Computed values

[Meep, on r2SCAN+rVV10 with the gap of HSE06] stannite Cu2CdGeSe4 (space group I-42m): extinction ratio of the wire-grid polariser at a wavelength of 365 nm = 12.4 dB, transmission of the wire grid at 365 nm = 77 %
[Meep, on r2SCAN+rVV10] NaSrHg (space group I4/mmm): extinction ratio of the wire-grid polariser at a wavelength of 365 nm = 5.8 dB, transmission of the wire grid at 365 nm = 49 %
[Meep, on r2SCAN] Sr4Fe4O11 (space group Cmmm), gap: own, wavelength: 365, period: 100, width: 30, height: 150: extinction ratio of the wire-grid polariser at a wavelength of 365 nm = 20.4 dB, transmission of the wire grid at 365 nm = 65 %
[Meep, on r2SCAN+D4] Bi2TeSe5 (space group Cmcm): extinction ratio of the wire-grid polariser at a wavelength of 365 nm = 26.6 dB, transmission of the wire grid at 365 nm = 65 %
[Meep, on r2SCAN] Y8ZrN6 (space group R-3): extinction ratio of the wire-grid polariser at a wavelength of 365 nm = 7.6 dB, transmission of the wire grid at 365 nm = 69 %
[Meep, on r2SCAN+rVV10] PmSe (space group Fm-3m): extinction ratio of the wire-grid polariser at a wavelength of 365 nm = 3.0 dB, transmission of the wire grid at 365 nm = 81 %
[Meep, on r2SCAN] GaIrO4 (space group I4_1md): extinction ratio of the wire-grid polariser at a wavelength of 365 nm = 6.3 dB, transmission of the wire grid at 365 nm = 74 %
[Meep, on r2SCAN] LiNb2O5 (space group Cmcm): extinction ratio of the wire-grid polariser at a wavelength of 365 nm = 0.1 dB, transmission of the wire grid at 365 nm = 96 %